HSE06 gives AgGaSTe (Cc) a calculated band gap of 1.57 eV.
PBEsol gives Mo3RuC2N2 (P-3m1) a density of states within about 0.4 eV of the Fermi level of 0.562 states/eV per atom.